Computed values

Ag2Au3Al in Cmmm / r2SCAN / plasma frequency 7.27 eV / root-mean-square Fermi velocity 11.3 ×10⁵ m/s / bulk resistivity × electron mean free path 10.7 ×10⁻¹⁶ Ω m² / lowest plasma frequency ωp 7.04 eV / highest plasma frequency ωp in any direction 7.52 eV / resistivity × MFP along the best axis 9.99 ×10⁻¹⁶ Ω m²
La2BiO5 in P21/c / r2SCAN / plasma frequency 0.48 eV / root-mean-square Fermi velocity 1.90 ×10⁵ m/s / bulk resistivity × electron mean free path 434 ×10⁻¹⁶ Ω m² / lowest plasma frequency ωp 0.14 eV / highest plasma frequency ωp in any direction 0.74 eV / resistivity × MFP along the best axis 194 ×10⁻¹⁶ Ω m²
UOs3B2 in P6/mmm / r2SCAN / plasma frequency 2.93 eV / root-mean-square Fermi velocity 3.29 ×10⁵ m/s / bulk resistivity × electron mean free path 19.9 ×10⁻¹⁶ Ω m² / lowest plasma frequency ωp 2.82 eV / highest plasma frequency ωp in any direction 3.14 eV / resistivity × MFP along the best axis 17.0 ×10⁻¹⁶ Ω m²
SrEuZn2O2S2 in P3m1 / r2SCAN / plasma frequency 0.84 eV / root-mean-square Fermi velocity 1.88 ×10⁵ m/s / bulk resistivity × electron mean free path 259 ×10⁻¹⁶ Ω m² / lowest plasma frequency ωp 0.44 eV / highest plasma frequency ωp in any direction 0.98 eV / resistivity × MFP along the best axis 186 ×10⁻¹⁶ Ω m²
Pd8AuP2 in C2/m / r2SCAN / plasma frequency 4.00 eV / root-mean-square Fermi velocity 4.54 ×10⁵ m/s / bulk resistivity × electron mean free path 15.3 ×10⁻¹⁶ Ω m² / lowest plasma frequency ωp 3.68 eV / highest plasma frequency ωp in any direction 4.31 eV / resistivity × MFP along the best axis 13.7 ×10⁻¹⁶ Ω m²
TiIrAu in C2/m / r2SCAN / plasma frequency 3.62 eV / root-mean-square Fermi velocity 3.89 ×10⁵ m/s / bulk resistivity × electron mean free path 15.8 ×10⁻¹⁶ Ω m² / lowest plasma frequency ωp 3.06 eV / highest plasma frequency ωp in any direction 3.88 eV / resistivity × MFP along the best axis 14.3 ×10⁻¹⁶ Ω m²
La2Cu in Cmcm / r2SCAN / plasma frequency 3.66 eV / root-mean-square Fermi velocity 3.51 ×10⁵ m/s / bulk resistivity × electron mean free path 14.0 ×10⁻¹⁶ Ω m² / lowest plasma frequency ωp 2.99 eV / highest plasma frequency ωp in any direction 4.19 eV / resistivity × MFP along the best axis 10.8 ×10⁻¹⁶ Ω m²
La2YCBi in P4/mmm / r2SCAN+rVV10 / plasma frequency 4.20 eV / root-mean-square Fermi velocity 5.28 ×10⁵ m/s / bulk resistivity × electron mean free path 15.0 ×10⁻¹⁶ Ω m² / lowest plasma frequency ωp 4.11 eV / highest plasma frequency ωp in any direction 4.37 eV / resistivity × MFP along the best axis 13.2 ×10⁻¹⁶ Ω m²
Rb2Sc2Bi2S in I4/mmm / r2SCAN+rVV10 / plasma frequency 1.26 eV / root-mean-square Fermi velocity 3.14 ×10⁵ m/s / bulk resistivity × electron mean free path 102 ×10⁻¹⁶ Ω m² / lowest plasma frequency ωp 1.04 eV / highest plasma frequency ωp in any direction 1.36 eV / resistivity × MFP along the best axis 92.1 ×10⁻¹⁶ Ω m²
B2 ScIr in Pm-3m / r2SCAN / plasma frequency 3.57 eV / root-mean-square Fermi velocity 6.76 ×10⁵ m/s / bulk resistivity × electron mean free path 29.4 ×10⁻¹⁶ Ω m²
Ru4Ir5 in I4/mmm / r2SCAN / plasma frequency 7.79 eV / root-mean-square Fermi velocity 6.21 ×10⁵ m/s / bulk resistivity × electron mean free path 5.51 ×10⁻¹⁶ Ω m² / lowest plasma frequency ωp 7.58 eV / highest plasma frequency ωp in any direction 8.19 eV / resistivity × MFP along the best axis 4.99 ×10⁻¹⁶ Ω m²
Sc3IrGa2 in P4/mmm / r2SCAN / plasma frequency 3.89 eV / root-mean-square Fermi velocity 5.15 ×10⁵ m/s / bulk resistivity × electron mean free path 17.2 ×10⁻¹⁶ Ω m² / lowest plasma frequency ωp 3.41 eV / highest plasma frequency ωp in any direction 4.10 eV / resistivity × MFP along the best axis 15.7 ×10⁻¹⁶ Ω m²
ScCu2Al in Fm-3m / r2SCAN / plasma frequency 5.24 eV / root-mean-square Fermi velocity 6.58 ×10⁵ m/s / bulk resistivity × electron mean free path 12.3 ×10⁻¹⁶ Ω m²
Nb6PtSb in Pm-3 / r2SCAN / plasma frequency 2.81 eV / root-mean-square Fermi velocity 1.96 ×10⁵ m/s / bulk resistivity × electron mean free path 14.0 ×10⁻¹⁶ Ω m² / spin polarization P of the electric current -7 %
Mg3Pd20Si6 in Fm-3m / r2SCAN / plasma frequency 3.09 eV / root-mean-square Fermi velocity 3.82 ×10⁵ m/s / bulk resistivity × electron mean free path 20.8 ×10⁻¹⁶ Ω m²
Ag3GeI2F6 in C2/m / r2SCAN / plasma frequency 1.53 eV / root-mean-square Fermi velocity 1.80 ×10⁵ m/s / bulk resistivity × electron mean free path 43.4 ×10⁻¹⁶ Ω m² / lowest plasma frequency ωp 0.99 eV / highest plasma frequency ωp in any direction 1.82 eV / resistivity × MFP along the best axis 31.4 ×10⁻¹⁶ Ω m²
Sr2Pt3AuGa4 in P-4m2 / r2SCAN / plasma frequency 4.61 eV / root-mean-square Fermi velocity 5.99 ×10⁵ m/s / bulk resistivity × electron mean free path 14.3 ×10⁻¹⁶ Ω m² / lowest plasma frequency ωp 3.22 eV / highest plasma frequency ωp in any direction 5.17 eV / resistivity × MFP along the best axis 11.2 ×10⁻¹⁶ Ω m²
Zr2AlSn3 in Amm2 / r2SCAN / plasma frequency 3.20 eV / root-mean-square Fermi velocity 5.28 ×10⁵ m/s / bulk resistivity × electron mean free path 28.2 ×10⁻¹⁶ Ω m² / lowest plasma frequency ωp 2.50 eV / highest plasma frequency ωp in any direction 4.13 eV / resistivity × MFP along the best axis 18.8 ×10⁻¹⁶ Ω m²
CsBa(CO3)2 in C2/c / r2SCAN / plasma frequency 0.58 eV / root-mean-square Fermi velocity 0.63 ×10⁵ m/s / bulk resistivity × electron mean free path 102 ×10⁻¹⁶ Ω m² / lowest plasma frequency ωp 0.44 eV / highest plasma frequency ωp in any direction 0.66 eV / resistivity × MFP along the best axis 76.5 ×10⁻¹⁶ Ω m²
SrPd4As3 in P4/mmm / r2SCAN / plasma frequency 4.66 eV / root-mean-square Fermi velocity 5.73 ×10⁵ m/s / bulk resistivity × electron mean free path 13.3 ×10⁻¹⁶ Ω m² / lowest plasma frequency ωp 4.29 eV / highest plasma frequency ωp in any direction 4.83 eV / resistivity × MFP along the best axis 12.5 ×10⁻¹⁶ Ω m²
Cu3Se4 in C2/m / r2SCAN / plasma frequency 3.89 eV / root-mean-square Fermi velocity 4.58 ×10⁵ m/s / bulk resistivity × electron mean free path 16.8 ×10⁻¹⁶ Ω m² / lowest plasma frequency ωp 2.53 eV / highest plasma frequency ωp in any direction 4.50 eV / resistivity × MFP along the best axis 13.6 ×10⁻¹⁶ Ω m²
Sr2Zn3AlGe4 in P-4m2 / r2SCAN / plasma frequency 4.86 eV / root-mean-square Fermi velocity 10.2 ×10⁵ m/s / bulk resistivity × electron mean free path 24.8 ×10⁻¹⁶ Ω m² / lowest plasma frequency ωp 0.83 eV / highest plasma frequency ωp in any direction 5.93 eV / resistivity × MFP along the best axis 16.9 ×10⁻¹⁶ Ω m²
Ta5W4Zn in P4/mmm / r2SCAN / plasma frequency 4.96 eV / root-mean-square Fermi velocity 4.86 ×10⁵ m/s / bulk resistivity × electron mean free path 10.9 ×10⁻¹⁶ Ω m² / lowest plasma frequency ωp 2.78 eV / highest plasma frequency ωp in any direction 5.75 eV / resistivity × MFP along the best axis 8.19 ×10⁻¹⁶ Ω m²
IrPt4 in R-3m / r2SCAN / plasma frequency 6.89 eV / root-mean-square Fermi velocity 4.11 ×10⁵ m/s / bulk resistivity × electron mean free path 4.96 ×10⁻¹⁶ Ω m² / lowest plasma frequency ωp 5.66 eV / highest plasma frequency ωp in any direction 7.43 eV / resistivity × MFP along the best axis 4.37 ×10⁻¹⁶ Ω m²
ScAu2Ga in P6_3/mmc / r2SCAN / plasma frequency 4.41 eV / root-mean-square Fermi velocity 5.05 ×10⁵ m/s / bulk resistivity × electron mean free path 14.4 ×10⁻¹⁶ Ω m² / lowest plasma frequency ωp 3.38 eV / highest plasma frequency ωp in any direction 4.84 eV / resistivity × MFP along the best axis 13.0 ×10⁻¹⁶ Ω m²
Sr2Pd3AuAl4 in P-4m2 / r2SCAN / plasma frequency 4.77 eV / root-mean-square Fermi velocity 5.87 ×10⁵ m/s / bulk resistivity × electron mean free path 13.6 ×10⁻¹⁶ Ω m² / lowest plasma frequency ωp 3.83 eV / highest plasma frequency ωp in any direction 5.17 eV / resistivity × MFP along the best axis 11.1 ×10⁻¹⁶ Ω m²
Co3GaSn5 in C2/m / r2SCAN / plasma frequency 2.49 eV / root-mean-square Fermi velocity 4.65 ×10⁵ m/s / bulk resistivity × electron mean free path 39.9 ×10⁻¹⁶ Ω m² / lowest plasma frequency ωp 2.14 eV / highest plasma frequency ωp in any direction 2.75 eV / resistivity × MFP along the best axis 32.6 ×10⁻¹⁶ Ω m²
Ti5Pt4Au in P4/mmm / r2SCAN / plasma frequency 4.66 eV / root-mean-square Fermi velocity 4.52 ×10⁵ m/s / bulk resistivity × electron mean free path 10.8 ×10⁻¹⁶ Ω m² / lowest plasma frequency ωp 4.02 eV / highest plasma frequency ωp in any direction 4.94 eV / resistivity × MFP along the best axis 9.52 ×10⁻¹⁶ Ω m²
Fe4Ni5 in Immm / r2SCAN / plasma frequency 6.01 eV / root-mean-square Fermi velocity 4.81 ×10⁵ m/s / bulk resistivity × electron mean free path 9.70 ×10⁻¹⁶ Ω m² / lowest plasma frequency ωp 5.96 eV / highest plasma frequency ωp in any direction 6.08 eV / resistivity × MFP along the best axis 8.11 ×10⁻¹⁶ Ω m²
La6As3TeSe2 in C2/m / r2SCAN+rVV10 / plasma frequency 3.70 eV / root-mean-square Fermi velocity 6.17 ×10⁵ m/s / bulk resistivity × electron mean free path 23.2 ×10⁻¹⁶ Ω m² / lowest plasma frequency ωp 3.55 eV / highest plasma frequency ωp in any direction 3.86 eV / resistivity × MFP along the best axis 21.9 ×10⁻¹⁶ Ω m²
Y2NiRh3As4 in P-4m2 / r2SCAN / plasma frequency 3.36 eV / root-mean-square Fermi velocity 3.56 ×10⁵ m/s / bulk resistivity × electron mean free path 18.0 ×10⁻¹⁶ Ω m² / lowest plasma frequency ωp 2.28 eV / highest plasma frequency ωp in any direction 3.78 eV / resistivity × MFP along the best axis 14.7 ×10⁻¹⁶ Ω m²
TaVGe in P-62m / r2SCAN / plasma frequency 1.76 eV / root-mean-square Fermi velocity 3.00 ×10⁵ m/s / bulk resistivity × electron mean free path 50.8 ×10⁻¹⁶ Ω m² / lowest plasma frequency ωp 1.70 eV / highest plasma frequency ωp in any direction 1.87 eV / resistivity × MFP along the best axis 48.4 ×10⁻¹⁶ Ω m²